When a sheet of TlCuS [P4/nmm] (2 layers) is calculated with r²SCAN+SOC, the ionization energy is 3.29 eV. We ran r²SCAN+D3(BJ) on a two-dimensional crystal of Ga₂In₂Se₅Te [Cm, no. 8] (N = 2 layers) (remark: doubtful) and found that its ionization energy is 5.98 eV. We ran rev-vdW-DF2 on a two-dimensional crystal of SrO₄Cl₂ [Ccce, no. 68] (1 monolayer) and found that its ionization energy is 4.97 eV. We ran DFT (r2SCAN) on a (001)-oriented scheelite-type MoCaO₄ surface (film 5.7 angstroms in thickness) and found that its ionization energy is 7.67 eV. When a (010)-oriented RbSbF₃Br surface [P-1, no. 2] (film 20.4 angstroms in thickness) is calculated with SOGGA, the ionization energy is 5.88 eV. When the (010) surface of Sc2InN3 [Pmmn] (4.5 Å film) is calculated with HSEsol, the ionization energy is 4.35 eV. We ran DFT (r2SCAN) on a (001)-oriented TaRb₂FrTe₄ surface [I-42m, no. 121] (film 9.2 angstroms in thickness) and found that its ionization energy is 4.95 eV. When a (001)-oriented TiWO₄ surface [P2₁, no. 4] (film 5.1 angstroms in thickness) is calculated with hybrid DFT (HSE06), the ionization energy is 6.88 eV. We ran hybrid DFT (HSE06) on a (100)-oriented SnCs₂Br₄I₂ surface [I4/mmm, no. 139] (film 4.0 angstroms in thickness) and found that its ionization energy is 6.88 eV. When a (010)-oriented CdCu₂SiS₃Se surface [Cm, no. 8] (film 11.6 angstroms in thickness) is calculated with DFT (r2SCAN), the ionization energy is 5.71 eV. When the (10-10) surface of Sc2Zn2O5 [P-3m1] (5.5 Å film) is calculated with HISS, the ionization energy is 7.92 eV. We ran PBE0@PBE on a two-dimensional crystal of In₄SeS₃ (remark: doubtful) and found that its ionization energy is 7.00 eV. When a (100)-oriented IrCuS₂ surface [C2/m, no. 12] (film 5.8 angstroms in thickness) is calculated with DFT (r2SCAN) (remark: doubtful: the cells may differ in a second way, such as a distortion that only some of them made, so their differences needn't come from the stated change), the ionization energy is 4.39 eV. We ran DFT (PBEsol) on a (100)-oriented PdGdKO₃ surface [C2/m, no. 12] (film 18.8 angstroms in thickness) and found that its ionization energy is 3.20 eV. When a (11-20)-oriented Pb₂MgS₂Se surface [P3m1, no. 156] (film 4.1 angstroms in thickness) is calculated with WC, the ionization energy is 5.19 eV. When a (110)-oriented rock-salt BaPo surface (film 10.0 angstroms in thickness) is calculated with DFT (r2SCAN), the ionization energy is 4.09 eV. We ran HISS+SOC on a sheet of Bi2S2Te [R-3m] (3 layers) and found that its ionization energy is 6.48 eV. We ran r²SCAN+SOC on a two-dimensional crystal of In₃Bi₂SbTe₉ [Cm, no. 8] (N = 2 layers) (remark: doubtful) and found that its ionization energy is 5.15 eV. We ran hybrid DFT (HSE06) on a (100)-oriented Al₂In₃As₄Sb surface [Imm2, no. 44] (film 8.5 angstroms in thickness) and found that its ionization energy is 5.30 eV. We ran DFT (r2SCAN) on a (11-20)-oriented ScYCTe surface [P6₃mc, no. 186] (film 3.7 angstroms in thickness) and found that its ionization energy is 4.43 eV. When a (110)-oriented Li₂O surface [P4₂/mnm, no. 136] (film 9.1 angstroms in thickness) is calculated with DFT (PBEsol), the ionization energy is 3.19 eV. We ran DFT (r2SCAN) on a (001)-oriented TaCa₃N₃ surface [Cmcm, no. 63] (film 12.7 angstroms in thickness) and found that its ionization energy is 3.24 eV. When a (100)-oriented VNa₃Br₆ surface [C2, no. 5] (film 6.7 angstroms in thickness) is calculated with hybrid DFT (HSE06) (remark: doubtful: this k-mesh is coarse for a metal), the ionization energy is 7.25 eV. We ran DFT (PBEsol) on the (10-10) surface of BaSn2Te3 [P-3m1] (15.9 Å film) and found that its ionization energy is 4.51 eV. When a (100)-oriented Na₂KP surface [Pmmn, no. 59] (film 14.7 angstroms in thickness) is calculated with hybrid DFT (HSE06), the ionization energy is 3.44 eV. We ran DFT (r2SCAN) on a (110)-oriented Fr₂Se₃ surface [Cmc2₁, no. 36] (film 6.5 angstroms in thickness) and found that its ionization energy is 3.80 eV. We ran hybrid DFT (HSE06) on a two-dimensional crystal of Cr₂Se₂ClI [Pmm2, no. 25] (1 monolayer) (remark: doubtful) and found that its ionization energy is 6.69 eV. When a (311)-oriented alpha-Sn surface [Fd-3m, no. 227] (slab thickness 9.9 Å, H-passivated) is calculated with SCAN+rVV10, the ionization energy is 4.84 eV. When a two-dimensional crystal of CaPS₃ [C2/m, no. 12] (1 monolayer) is calculated with rev-vdW-DF2, the ionization energy is 6.98 eV. When a (11-20) thin film of Ga₂In₂P₃As (approximately 10 Å thick, indexed in the ordered unit cell, with Sb on the outermost As sites) is calculated with HISS, the ionization energy is 5.62 eV. We ran rVV10 on a sheet of Mo3S3SeTe2 [Cm] (1 layer) (remark: doubtful) and found that its ionization energy is 5.00 eV. When a (11-20)-oriented Pb₂STe surface [R3m, no. 160] (film 6.4 angstroms in thickness) is calculated with hybrid DFT (HSE06), the ionization energy is 5.01 eV.